First-principles data

| Formula | Space group | System | Theory | Remark | Result |
|---|---|---|---|---|---|
| O5SiZn2 | #8 | Al-on-Zn substitution (AlZn), 1-in-8 replacement | r2SCAN | - | substitution energy -3.9 eV |
| yttrium orthoaluminate perovskite | - | (001) surface plane, 7.7 Å thick | HSE06 | - | ionisation energy 7.2 eV |
| MgScPdNi intermetallic | #216 | neutral Mg vacancy (VMg), 32 atoms/cell | OFR2 | - | electronic DOS in a window of about ±0.4 eV centered on the Fermi energy 0.611 states/eV per atom |
| Br5PRb2 | - | film with its surfaces parallel to the (100) planes, ~12 Å thick, indexed on the ordered crystal's axes, outermost Br replaced by I | HSE12s | - | ionisation energy 6.2 eV |
| tin germanide (Sn5Ge7) | #115 | In-on-Ge substitution (InGe) (site 4 of 4), 1-in-14 replacement | vdW-DF3-opt1 | - | electronic DOS in a window of about ±0.4 eV centered on the Fermi energy 0.167 states/eV per atom |
| Li2SeI6 | R-3 | - | MS0 | - | calculated energy band gap 2.1 eV |
| CdSe2Te3Zn4 | #8 | - | PBEsol | - | calculated widest DOS gap near the Fermi level EF 0.804 eV; calculated occupied-unoccupied gap 0.804 eV |
| magnesium cyanamide | #166 | (10-10) surface plane, 6.6 Å thick | PBEsol | - | calculated energy band gap 0.0 eV |
| Ti3WNi2 intermetallic | #123 | (110) surface plane, 8.7 Å thick | PBEsol | - | electronic DOS in a window of about ±0.2 eV centered on the Fermi energy 1.361 states/eV per atom |
| NbV2Al | Fm-3m | Ti substituting for Nb, 1 in 8 | HSE06 | - | calculated widest DOS gap near the Fermi level EF 1.196 eV; calculated occupied-unoccupied gap 0.000 eV; total spin moment per cell 0.996 μB; largest local spin magnetic moment μ_spin 2.407 μB |
| calcium nitride (CaN6) | #70 | Se-on-N substitution (SeN) (2-fold site), 1-in-36 replacement | PBEsol+D3(BJ) | doubtful: it includes the strain energy of another functional's geometry | substitution energy 3.9 eV |
| Al6AsSb5 | Cm | neutral Sb vacancy (site 3 of 5), 48-atom cell, from the pure elements | PET-MAD-S 1.6+D3(BJ) (machine-learned potential) | - | E_f 3.8 eV |